First-principles data

Crystal; System; Functional; Remark; Result
gaseous W(NH2); name: amidotungsten; r2SCAN-D4//ωB97X-D3(BJ); a ground state's spin is unsure; E_el(S = 5/2) − E_el(S = 3/2) -0.19 eV
gaseous CoOBr2; name: dibromooxocobalt; r2SCAN-D4//ωB97X-D3(BJ); -; E_el(S = 5/2) − E_el(S = 3/2) 0.75 eV
gaseous CoO(OH)2; name: dihydroxooxocobalt; PBE0-D3(BJ)//ωB97X-D3(BJ); -; E_el(S = 5/2) − E_el(S = 3/2) 0.43 eV
gaseous CoO(OH)⁺; quartet, cation of: hydroxooxocobalt; r2SCAN-D4//ωB97X-D3(BJ); a ground state's spin is unsure; E_el(S = 5/2) − E_el(S = 3/2) 0.07 eV
gaseous Mn(allyl)2; name: bis(allyl)manganese; PBE0-D3(BJ)//ωB97X-D3(BJ); a ground state's spin is unsure; E_el(S = 5/2) − E_el(S = 3/2) 0.04 eV
gaseous RuBr2⁺; quartet, cation of: ruthenium dibromide; r2SCAN-D4//ωB97X-D3(BJ); a ground state's spin is unsure; E_el(S = 5/2) − E_el(S = 3/2) -0.02 eV
gaseous WHF⁻; quartet, anion of: fluorohydridotungsten; ωB97M-V//ωB97X-D3(BJ); a ground state's spin is unsure; E_el(S = 5/2) − E_el(S = 3/2) 0.23 eV
gaseous Mo(NCMe)2⁻; quartet, anion of: bis(acetonitrile)molybdenum; PBE0-D3(BJ)//ωB97X-D3(BJ); -; E_el(S = 5/2) − E_el(S = 3/2) 0.28 eV
gaseous RuCl3Br⁻; quartet, anion of: bromotrichlororuthenium; ωB97M-V//ωB97X-D3(BJ); -; "E_el(S = 5/2) − E_el(S = 3/2) 0.20 eV; electronic energy of the S = 1/2 state relative to the S = 3/2 state 0.35 eV"